Computed values

DFT-r2SCAN gives Cs2PbO3 [Cmcm] an average Bader volume of Cs of 33.6 Å3, an average Bader volume of Pb of 16.8 Å3 and an average Bader volume of O of 17.3 Å3.

DFT-r2SCAN gives monoclinic Ga$_{3}$ZnGd$_{2}$ [Cm, monoclinic] an average Bader volume of Gd of 19.1 Å3, an average Bader volume of Zn of 18.6 Å3 and an average Bader volume of Ga of 21.5 Å3.

r2SCAN+U gives MgCo3MnO8 [C2] an average Bader volume of Mg of 5.0 Å3, an average Bader volume of Co of 7.0 Å3, an average Bader volume of Mn of 6.7 Å3 and an average Bader volume of O of 12.5 Å3.

DFT-r2SCAN predicts that cubic PtNi$_{3}$O [Pm-3m, cubic] has an average Bader volume of Ni of 9.7 Å3, an average Bader volume of Pt of 19.7 Å3 and an average Bader volume of O of 7.5 Å3.

DFT-r2SCAN predicts that monoclinic Ti$_{4}$RhS$_{8}$ [C2/m, monoclinic] has an average Bader volume of Rh of 14.4 Å3, an average Bader volume of Ti of 8.9 Å3 and an average Bader volume of S of 22.6 Å3.

DFT-r2SCAN predicts that MoNi4Pd [F-43m] has an average Bader volume of Mo of 13.7 Å3, an average Bader volume of Ni of 10.5 Å3 and an average Bader volume of Pd of 15.2 Å3.

DFT-r2SCAN gives hexagonal Sn$_{2}$NiTa$_{6}$ [P-62m, hexagonal] an average Bader volume of Ta of 17.1 Å3, an average Bader volume of Ni of 14.6 Å3 and an average Bader volume of Sn of 22.4 Å3.

r2SCAN+rVV10 predicts that orthorhombic Bi$_{3}$In$_{3}$La$_{2}$ [Pmmm, orthorhombic] has an average Bader volume of La of 23.8 Å3, an average Bader volume of In of 27.7 Å3 and an average Bader volume of Bi of 33.5 Å3.

DFT-r2SCAN gives tetragonal Ru$_{4}$MnZr$_{3}$ [P4/mmm, tetragonal] an average Bader volume of Zr of 12.8 Å3, an average Bader volume of Mn of 11.6 Å3 and an average Bader volume of Ru of 20.5 Å3.

DFT-r2SCAN predicts that LaNiZnN [P4/nmm] has an average Bader volume of La of 20.1 Å3, an average Bader volume of Ni of 14.7 Å3, an average Bader volume of Zn of 15.0 Å3 and an average Bader volume of N of 14.6 Å3.

r2SCAN+rVV10 predicts that Rb2MnAlSe4 [Fddd] has an average Bader volume of Rb of 29.5 Å3, an average Bader volume of Mn of 13.8 Å3, an average Bader volume of Al of 6.0 Å3 and an average Bader volume of Se of 41.0 Å3.

r2SCAN+U gives triclinic PuSrLi$_{2}$Cl$_{8}$ [P-1, triclinic] an average Bader volume of Li of 4.1 Å3, an average Bader volume of Sr of 19.3 Å3, an average Bader volume of Pu of 18.1 Å3 and an average Bader volume of Cl of 35.3 Å3.

DFT-r2SCAN gives RbRh(SO4)2 [C2/m] an average Bader volume of Rb of 26.3 Å3, an average Bader volume of Rh of 11.7 Å3, an average Bader volume of S of 3.6 Å3 and an average Bader volume of O of 14.8 Å3.

DFT-r2SCAN gives Sc2Ga3 [Cmcm] an average Bader volume of Sc of 12.6 Å3 and an average Bader volume of Ga of 22.1 Å3.

r2SCAN+rVV10 predicts that monoclinic C$_{2}$H$_{2}$BF$_{3}$IN [P2$_{1}$/c, monoclinic] has an average Bader volume of C of 8.9 Å3, an average Bader volume of H of 4.8 Å3, an average Bader volume of B of 1.1 Å3, an average Bader volume of N of 17.0 Å3, an average Bader volume of I of 44.9 Å3 and an average Bader volume of F of 15.8 Å3.

DFT-r2SCAN gives CrFe2Ni6 [Fmmm] an average Bader volume of Cr of 9.9 Å3, an average Bader volume of Fe of 10.7 Å3 and an average Bader volume of Ni of 11.3 Å3.

r2SCAN+rVV10 predicts that monoclinic InCsSb [C2/m, monoclinic] has an average Bader volume of Cs of 38.3 Å3, an average Bader volume of In of 30.1 Å3 and an average Bader volume of Sb of 43.8 Å3.

r2SCAN+rVV10 predicts that rhombohedral ZrHSeCl [R3m, rhombohedral] has an average Bader volume of Zr of 12.1 Å3, an average Bader volume of H of 5.5 Å3, an average Bader volume of Se of 28.9 Å3 and an average Bader volume of Cl of 25.6 Å3.

DFT-r2SCAN gives orthorhombic FeMo$_{5}$V$_{6}$ [Immm, orthorhombic] an average Bader volume of V of 10.7 Å3, an average Bader volume of Mo of 17.7 Å3 and an average Bader volume of Fe of 14.9 Å3.

DFT-r2SCAN predicts that monoclinic Pd$_{7}$Y$_{3}$Si$_{4}$ [C2/m, monoclinic] has an average Bader volume of Y of 14.4 Å3, an average Bader volume of Pd of 19.2 Å3 and an average Bader volume of Si of 15.2 Å3.

DFT-r2SCAN predicts that hexagonal Al$_{2}$Au$_{3}$Zr [P6$_{3}$/mmc, hexagonal] has an average Bader volume of Zr of 14.5 Å3, an average Bader volume of Au of 24.7 Å3 and an average Bader volume of Al of 8.3 Å3.

DFT-r2SCAN gives monoclinic CmIrO$_{4}$ [P2$_{1}$/c, monoclinic] an average QTAIM atomic volume of Cm of 16.5 Å3, an average Bader volume of Ir of 11.7 Å3 and an average Bader volume of O of 11.9 Å3.

DFT-r2SCAN gives tetragonal Zn$_{3}$Cu$_{4}$ [I4/mmm, tetragonal] an average Bader volume of Cu of 12.2 Å3 and an average Bader volume of Zn of 12.6 Å3.

r2SCAN+rVV10 gives monoclinic Ac$_{2}$PbSi$_{2}$S$_{8}$ [Cc, monoclinic] an average Bader volume of Pb of 25.8 Å3, an average Bader volume of Ac of 24.6 Å3, an average Bader volume of Si of 5.5 Å3 and an average Bader volume of S of 31.3 Å3.